Computed values

formula & symmetry & method & result \\
\hline
tetragonal SrRhIrSi$_{2}$ & No. 119 & r2SCAN & PDOS(E$_{F}$) of strontium 4d orbitals per eV per atom of Sr 0.23; PDOS(E$_{F}$) of rhodium 4d orbitals per eV per atom of Rh 0.19; PDOS(E$_{F}$) of iridium 5d orbitals per eV per atom of Ir 0.20; PDOS(E$_{F}$) of silicon 3p orbitals per eV per atom of Si 0.18 \\
hexagonal Hf$_{3}$Zr$_{3}$CoGa$_{2}$ & No. 189 & r2SCAN & mean atomic volume 19.4 A^3/atom \\